According to r2SCAN+rVV10//rev-vdW-DF2, the reaction Rh(Cp)* → Rh(cyclo[CCHCHCHCH])* + H* on Al/Rh-terminated RhAl(110) (remark: the same calculation in rev-vdW-DF2 missed its lab check) has an activation barrier relative to the adsorbed reactant of 1.36 eV.